transition-state theory on r2SCAN+rVV10 (no better than guessing on published processes) gives the initial uptake of (cyclopentadienyl)trimethoxohafnium with no inhibitor on bare Cu(111) versus AlN(0001), with NH2 on three in four of the top Al atoms and NH3 on the rest (precursor at 10 Pa) (remark: this method missed its lab check on sticking probabilities; first steps on ideal surfaces, not a film's selectivity; the limits are for a further step that takes 1 s or no time; this approach missed its lab check on selectivity; uptake on AlN may be too low) a lower limit of log10 r_uptake(Cu(111)) − log10 r_uptake(AlN) at 250 °C of 11.6 and a lower limit of log10 r_uptake(Cu(111)) − log10 r_uptake(AlN) at 350 °C of 8.9.